Calculated properties

crystal	functional	remark	result
rhombohedral Bi(0001) deposited on tetragonal BiOCl(001)	r2SCAN+rVV10	this method failed a lab check: work of separation	ideal work of separation 0.288 J m⁻²
orthorhombic GeS(001) deposited on cubic Si(100)	r2SCAN+rVV10	-	ideal work of separation 0.980 J m⁻²; shortest interatomic distance across the interface 2.14 Å; interface dipole potential -0.0785 eV
hexagonal NbSe$_2$(0001) deposited on tetragonal CuGaTe$_2$(103)	r2SCAN+rVV10	this method failed a lab check: work of separation	ideal work of separation 0.358 J m⁻²
cubic Li(100) deposited on cubic ScS(100), lattice match 2	r2SCAN+rVV10	-	ideal work of separation 0.809 J m⁻²; shortest interatomic distance across the interface 2.27 Å; contact potential difference Φ(film) − Φ(substrate) 0.241 eV
tetragonal MoSi$_2$(110) deposited on rhombohedral TlBiS$_2$(0001)	r2SCAN+rVV10	this method failed a lab check: work of separation	ideal work of separation 0.654 J m⁻²
hexagonal WB$_2$(0001) deposited on rhombohedral AlF$_3$(01-12)	r2SCAN+rVV10	this method failed a lab check: work of separation	ideal work of separation 0.508 J m⁻²
monoclinic Cu$_6$Sn$_5$(110) deposited on tetragonal MoSi$_2$(101)	r2SCAN+rVV10	-	ideal work of separation 2.18 J m⁻²; shortest interatomic distance across the interface 2.19 Å; contact potential difference Φ(film) − Φ(substrate) -0.610 eV
Ti-terminated Ti$_2$AlC(0001)–Ta(110) interface	r2SCAN+rVV10	-	ideal work of separation 4.86 J m⁻²; work of adhesion (capped at twice the metal surface energy) 4.86 J m⁻²; contact angle θ 45.7 degrees; interface distance d$_{int}$ 2.50 Å
rhombohedral NiCl$_2$(0001) deposited on hexagonal MoTe$_2$(0001)	r2SCAN+rVV10	-	ideal work of separation 0.291 J m⁻²; shortest interatomic distance across the interface 3.93 Å; interface dipole potential 0.348 eV
cubic LuN(100) deposited on TiO$_2$(100) [P4$_2$/mnm]	r2SCAN+rVV10	-	ideal work of separation 0.708 J m⁻²; shortest interatomic distance across the interface 2.37 Å; interface dipole potential -1.43 eV
I41/amd Sn(100) on Im-3m Cr(110), fit 4	r2SCAN+rVV10	-	ideal work of separation 2.67 J m⁻²; shortest interatomic distance across the interface 2.72 Å; contact potential difference Φ(film) − Φ(substrate) -0.673 eV
cubic HfN(100) deposited on monoclinic InNbO$_4$(010)	r2SCAN+rVV10	this method failed a lab check: work of separation	ideal work of separation 2.52 J m⁻²